DFT results

Crystal; Symmetry; Functional; Result
Ca2PoI2; No. 164; r²SCAN+rVV10; "electron mass (in the ab plane) 0.45 m_e; electron mass (along c) 0.84 m_e"
NpI3Br; No. 63; r²SCAN+rVV10; "electron mass (along b) 6.5 m_e; electron mass (along a) 22 m_e; electron mass (along c) 29 m_e"